DFT results

Crystal  Space group  Functional  CBM effective mass [m0]
CO₄Si  P2₁, monoclinic  GGA-PBE  0.57